Calculated properties

crystal & symmetry & system & method & remark & defect formation enthalpy ΔH$_{f}$ [eV] \\
\hline
In$_{2}$PBi & I$\bar{4}$2d & neutral Bi vacancy (VBi), 32-atom supercell, referenced to the pure elements & MACE-MPA-0+D3(BJ) (machine-learned potential) & - & 1.40 \\
AgCu$_{2}$SbSe$_{4}$ & I$\bar{4}$2m & neutral Sb-on-Se antisite (SbSe), 32-atom supercell, referenced to the pure elements & r2SCAN & - & 0.91 \\
Nb$_{4}$V$_{2}$CN$_{5}$ & P3m1 & neutral C vacancy (Vac$_{\mathrm{C}}$), 48-atom supercell, referenced to the pure elements & SOGGA & doubtful: it includes the strain energy of another functional's geometry & 1.53 \\
Pb$_{6}$S$_{4}$SeTe & Cm & neutral Pb vacancy (VPb) (next to 5 S), 36-atom supercell, referenced to the pure elements & HSE06 & doubtful: it includes the strain energy of another functional's geometry & 2.91 \\
Bi$_{2}$Pd & Fm$\bar{3}$m & neutral Pd-on-Bi antisite (PdBi), supercell size: 24 atoms, chemical potential limit: Pd-rich & LDA & - & 0.73 \\
W$_{2}$Mo$_{2}$SSe$_{7}$ & P3m1 & neutral Se vacancy (VSe) (site 1 of 7), 36-atom supercell, referenced to the pure elements & r²SCAN+D3(BJ) & - & 3.20 \\
Ca$_{3}$Cu$_{8}$Ga$_{3}$ & P$\bar{1}$ & neutral Ca vacancy (VCa) (4-fold site), 28-atom supercell, referenced to the pure elements & HSE06 & doubtful: it includes the strain energy of another functional's geometry & 2.44 \\
Ca$_{2}$RhAl$_{3}$ & R$\bar{3}$m & neutral Ca-on-Al antisite (CaAl), 24-atom supercell, referenced to the pure elements & PET-OMat-S (machine-learned potential) & - & 1.86 \\
ScInN$_{2}$ & Pmc2$_{1}$ & neutral interstitial Sc (Sc$_{\mathrm{i}}$), 32-atom supercell, referenced to the pure elements & r2SCAN & - & 1.93 \\
BaFeNiP$_{2}$ & C2 & neutral Fe vacancy (VFe), 30-atom supercell, referenced to the pure elements & HSE06 & doubtful: it includes the strain energy of another functional's geometry & 1.34 \\
InGa$_{3}$P$_{3}$Sb & Pmm2 & neutral In vacancy (VIn), 32-atom supercell, referenced to the pure elements & TM & doubtful: it includes the strain energy of another functional's geometry & 1.28 \\
La$_{3}$Ti$_{4}$O$_{12}$ & Amm2 & neutral interstitial H (H$_{\mathrm{i}}$), 38-atom supercell, referenced to the pure elements & r2SCAN & - & 0.55 \\
Ta$_{3}$NbO$_{10}$ & P1 & neutral Ta vacancy (VTa) (site 1 of 3), 28-atom supercell, referenced to the pure elements & r2SCAN & - & 14.40 \\
tricopper germanide & P6$_{3}$/mmc & neutral interstitial N (N$_{\mathrm{i}}$), supercell size: 24 atoms, chemical potential limit: Cu-rich & LDA & doubtful: it includes the strain energy of another functional's geometry & 1.63 \\
Hf6GaBi2 & P-62m & neutral O interstitial, 27-atom cell, from the pure elements & MACE-MPA-0 (machine-learned potential) & - & -4.61 \\
TaPt$_{12}$Al$_{3}$ & P4/mmm & neutral Pt-on-Al antisite (PtAl) (site 2 of 2), 32-atom supercell, referenced to the pure elements & PBEsol & - & 3.06 \\